Li6CaBr8 [Fm-3m]
functional: r2SCAN
electronic dielectric constant: 3.17
min ω_opt(Γ): 55 cm^-1
maximum zone-center phonon frequency with LO-TO splitting: 341 cm^-1